Calculated properties

We ran r2SCAN meta-GGA on an O atom (bonded to 2 In and 2 Ga at 1.89 to 2.28 Å) in amorphous In-Ga-O with In:Ga = 1:1 (defect-free, melt-quenched sample 8) (remark: such values missed their lab check; a learned potential made the glass) and found that its electric quadrupole coupling constant C_Q of the O-17 nucleus is -2.81 MHz and its quadrupolar asymmetry parameter η_Q is 0.66.
We ran HSE06 hybrid DFT on interstitial O near the interface of SiO2 on the polar faces of GaN (0.8 Å into the amorphous SiO2 from interface 1, the Ga face, (0001), of GaN against SiO2, bonded to 2 Ga + 1 Si at charge +1, bonded to 1 Ga + 1 Si at charge -2) (remark: one site in one model; a metastable level; the defect moves or rebonds away from this site; this method missed its lab check; includes rebonding) and found that its mass-weighted displacement ΔQ between charge states 0 and -1 is 11.0 amu^½ Å.
We ran harmonic transition-state theory on r2SCAN+rVV10//rev-vdW-DF2 on the reaction Hf(N(CH3)2)3Cp(NH)* → Hf(HN(CH3)2)(N(CH3)2)2CpN* on Hf/N-terminated HfN(100) (remark: the same calculation in rev-vdW-DF2 missed its lab check on barriers) and found that its log10 of the forward rate constant in s⁻¹ at 200 °C is -17.0, its log10 of the forward rate constant in s⁻¹ at 300 °C is -11.5, its log10 of the forward rate constant in s⁻¹ at 400 °C is -7.7 and its log10(k_rev/s⁻¹) at 300 °C is -3.3.
When the first transition state in the aqueous cleavage of the Si-N bond of Si(NH2)2F-NHSiH3 (a cluster model of silicon nitride) by OH⁻ (6 further explicit waters, etchant at 1 mol/L, associative path; at this point: Si-O forms and H transfer) is calculated with B3LYP-D4/C-PCM, the distance between the central Si and the leaving N is 1.720 Å, the imaginary frequency magnitude is 105 cm⁻¹, the silicon–oxygen separation along the forming bond is 2.647 Å and the ∠(incoming group···central atom–leaving group) is 78 degrees.
When the surface reaction cyclo[C(CHCH3)CHCHCHCH]* -> cyclo[C(CHCH2)CHCHCHCH]* + H* on mixed Ni–Si-terminated NiSi(010) (cell setting with b < a < c) is calculated with RPBE//rev-vdW-DF2 (remark: not checked against measurements), the reaction energy for separately adsorbed reactants and products is 0.13 eV.
We ran ωB97M-V/C-PCM//B3LYP-D4 on the aqueous reaction HCl + Zn(OH)(SH)(H2O)2 → H2S + ZnCl(OH)(H2O)2 (undissociated molecules at 1 mol/L in pure water, no explicit solvent) (remark: checked against only a few measurements) and found that its ΔG of reaction (25 °C) is -56.6 kJ/mol.
We ran r2SCAN meta-GGA on a Zn atom (bonded to 4 O; 2.93 Å from the defect) at interstitial H (charge +1; as a hydroxyl; nearest metals Zn at 2.4 Å, Zn at 2.4 Å, Zn at 2.5 Å, Zn at 2.6 Å and In at 2.8 Å) in amorphous In-Zn-O with In:Zn = 1:2 (remark: not checked against measurements; a learned potential made the glass; without the cell's charged background, about 0.2 eV higher per unit of positive charge; with the core hole its sign may differ) and found that its initial-state Zn 1s binding energy relative to the average for zinc in the defect-free film is 0.27 eV and its initial-state contribution to the Zn 1s binding energy shift, referenced to the same atom with no defect present is 0.02 eV.
We ran r2SCAN+rVV10 on perovskite-type SrHfO3 with 2 Gd and 1 vacancy, both on the Sr sublattice, per 8 formula units (cell relaxed to zero stress, most favorable configuration found, in space group Pm) (remark: not checked against measurements) and found that its largest deviation of O from its ideal lattice site is 0.63 Å.
When Al on Ge's site next to F on O's site in rutile GeO2 (P42/mnm) (charge 0, atom: Al with 5 O at 1.82 to 1.90 Å and 1 F at 1.94 Å, part of the defect) is calculated with PBEsol ΔSCF on r2SCAN geometries (remark: such values missed their lab check, which had only other elements), the Al 2p BE shift referenced to the aluminum-on-germanium defect with charge -1 is 0.71 eV.
When the etch step (*O)3Si(CH3) + HCl(g) → (*O)3SiCl + CH4(g) (HCl replacing CH3) on α-cristobalite SiO2 cut along the (101) plane and hydroxylated to 4.9 Q³ Si–OH groups per nm² (1.63 nm² surface cell) is calculated with HSE06-D3(BJ)//r2SCAN+rVV10 with a CCSD(T) cluster correction (remark: not checked against measurements), the adsorption energy E_ads before reaction (negative = exothermic) is -0.46 eV.
We ran r2SCAN meta-GGA on a boron–boron defect pair (B_Si–B_C) in β-SiC (3C polytype, charge -1, C3v symmetry, local vibrational mode: the highest of 2, mostly of atoms other than the defect's B and B, in a phonon gap) (remark: its lab check passed, but had no case like this) and found that its harmonic wavenumber ν̃ is 723 cm⁻¹.
When a hydrogen–vacancy defect pair (H_i–v_Si) in beta-Si3N4 (total magnetic moment 1 μB for q = 0 and 0 μB for q = -1) is calculated with DD-r2SCAN (remark: such values missed their lab check), the relaxation energy in charge state 0, from the equilibrium geometry of charge state -1 is 0.90 eV, the Huang–Rhys factor in charge state 0, starting from the geometry of charge state -1 is 11, the effective phonon energy at charge 0, 0/-1 configuration coordinate is 73 meV, the relaxation energy in charge state -1, from the equilibrium geometry of charge state 0 is 0.97 eV, the Huang–Rhys factor in charge state -1, starting from the geometry of charge state 0 is 11 and the effective phonon energy at charge -1, 0/-1 configuration coordinate is 80 meV.
We ran RPBE on r2SCAN geometries on diffusion of interstitial platinum in Ni2Si (No. 62) (lattice parameters b < a < c) (remark: not checked against measurements; the whole cell distorts, so it may depend on the cell's size) and found that its migration barrier E_m (∥ [010]) is 1.19 eV, its migration energy in the (100) plane is 1.25 eV, its migration barrier in all three dimensions is 1.39 eV and its transition-state solution energy of Pt, highest saddle, vs. elemental bulk Pt is 3.84 eV.
We ran HSE06 on r2SCAN geometries on an O atom (bonded to 2 In, 1 Ga and 1 Zn at 1.85 to 2.28 Å) in In-Ga-Zn oxide (amorphous, 5:1:6 metal atomic ratio) (defect-free, melt-quenched sample 7) (remark: such values missed their lab check; a learned potential made the glass) and found that its electric quadrupole coupling constant C_Q of the O-17 nucleus is -2.04 MHz.
We ran transition-state theory on HSE06-D3(BJ)//r2SCAN+rVV10 on the reaction SiH2Cl2(g) → SiH2Cl* + Cl* (dissociative adsorption; SiH2Cl goes to the Ge atom and Cl to the B atom) at the two atoms of one dimer (bare Ge and bare B) on otherwise hydrogen-terminated Ge(001) 2x1 surface (2.56 nm² surface cell) (remark: r2SCAN+rVV10 missed its lab check on barriers) and found that its log₁₀ of the rate of crossing the barrier from the gas, per free site, in s⁻¹, at p = 1 Torr and T = 300 °C is 1.5, its log₁₀ of the rate of crossing the barrier from the gas, per free site, in s⁻¹, at p = 1 Torr and T = 400 °C is 1.5, its log₁₀ of the rate of crossing the barrier from the gas, per free site, in s⁻¹, at p = 1 Torr and T = 500 °C is 1.5, its log10 k_ads→TS (k in s⁻¹) at 300 °C is 7.9, its log10 k_ads→TS (k in s⁻¹) at 400 °C is 8.4 and its log10 k_ads→TS (k in s⁻¹) at 500 °C is 8.9.
When the gas-phase dissociative electron attachment e⁻ + MgCp(vinyl) → Mg(vinyl)⁻ + Cp is calculated with B2GP-PLYP-D3(BJ)//ωB97X-D3(BJ) (remark: not checked against measurements), the reaction threshold energy from thermochemistry at 0 K is 2.74 eV.
When one V atom on free-standing monolayer 1H-MoS2 with two neighbouring empty S columns is calculated with r2SCAN+rVV10 (remark: this method missed its lab check; at its deepest site the atom has taken the place of one S, which it pushed off), the adsorption energy at the most stable site, relative to the isolated atom (positive = bound) is 4.68 eV, the formation energy at the most stable site, referenced to bulk V is 0.24 eV and the energy at the most stable site relative to an adatom on the pristine sheet is -2.24 eV.
When an O atom (neighbours Ga at 1.86 Å (which has 4 O), Ga at 1.87 Å (3 O), In at 2.27 Å (6 O); 2.2 Å from the defect) at an O vacancy (charge 0; the missing O was bonded to 1 In and 2 Ga; nearest metals Ga at 1.2 Å, In at 2.2 Å, Ga at 2.6 Å, Ga at 2.8 Å and Ga at 3.5 Å) in amorphous In-Ga-O with In:Ga = 1:2 is calculated with r2SCAN meta-GGA (remark: such values missed their lab check; a learned potential made the glass), the electric quadrupole coupling constant C_Q of the O-17 nucleus is 5.93 MHz and the quadrupolar asymmetry parameter η_Q is 0.34.
We ran G0W0@ωB97X-D3(BJ)//ωB97X-D3(BJ) on gaseous CoCl2(NMe3) (name: dichloro(trimethylamine)cobalt) (remark: not checked against measurements) and found that its binding energy of occupied level 31, counted from the highest, with levels of like energy grouped is 30.1 eV.
We ran r2SCAN meta-GGA on an ordered alloy with Zr substituting for 1 of 16 Ru atoms in Ru (No. 194) (Ru15Zr (P-6m2), uncharged cell, stretched in the [0001] direction with all other strains free to relax) (remark: run without spin, though a magnetic state lies lower at the highest stress) and found that its volumetric strain at a tensile strain of 1% is 0.5 %, its volumetric strain at a tensile strain of 2.5% is 1.3 %, its volumetric strain at a tensile strain of 5% is 2.8 %, its volumetric strain at a tensile strain of 7.5% is 4.3 %, its volumetric strain at a tensile strain of 8.8% is 5.0 % and its volumetric strain at a tensile strain of 10% is 5.8 %.
When a free-standing 1.82 nm thick (111) film of Nb (Im-3m) (19 atomic layers, 300 K, current along [1-21]) is calculated with PBEsol + non-self-consistent spin-orbit coupling on rescaled r2SCAN geometries (remark: not checked against measurements; functionals differ widely on its moments), the ballistic conductance per width G/W at -0.2 eV relative to the Fermi level is 19.9 G₀/nm, the ballistic conductance per width G/W at -0.1 eV relative to the Fermi level is 16.9 G₀/nm, the ballistic conductance per width G/W at +0.1 eV relative to the Fermi level is 14.1 G₀/nm and the ballistic conductance per width G/W at +0.2 eV relative to the Fermi level is 12.8 G₀/nm.
When zinc incorporated on the tungsten sublattice in WC (No. 187) is calculated with PBEsol on r2SCAN geometries (remark: not checked against measurements), the heat of solution of zinc (references: bulk Zn and bulk W) is 4.87 eV.
When Rh thermal ALD process RhH(PF3)4/NH3/H2 on Rh(111) (doses: 10 Pa for 2 s then 100 Pa for 10 s then 100 Pa for 10 s, with 5 s purges) is calculated with a mean-field microkinetic model on rev-vdW-DF2 (worse than guessing on published processes) (remark: this model missed its lab check; no growth of Rh, with solid Rh2P favoured; that may be false, as this functional puts deposition too far uphill), the net growth per cycle (GPC) of Rh at 100 °C is 0.084 atoms/nm².
We ran HSE06 hybrid DFT on interstitial O near the monoclinic HfO2(001)/amorphous SiO2 interface (at a depth of 0.1 Å from interface 1 in m-HfO2, coordination 1 O at q = +2, 2 Si at q = -2) (remark: one site in one model; a metastable level; includes a wider rearrangement of the stack; the defect moves or rebonds away from this site; not converged with the cell's size; its depth differs with its charge; this method missed its lab check) and found that its E_t − E_v (+1/0), a-SiO2 is 1.92 eV, its thermodynamic transition level (+1/0), energy below the conduction band minimum of amorphous SiO2 is 5.55 eV, its 0/-1 transition energy with respect to the valence-band top of monoclinic HfO2 is 1.94 eV, its E_CBM(monoclinic HfO2) − ε(0/-1) is 3.75 eV, its E_t − E_v (0/-1), a-SiO2 is 2.48 eV and its thermodynamic transition level (0/-1), energy below the conduction band minimum of amorphous SiO2 is 4.99 eV.